Calculated properties

Within r2SCAN, RbCuInF6 (space group P-31c) is found to have a formation energy of -2.51 eV per atom.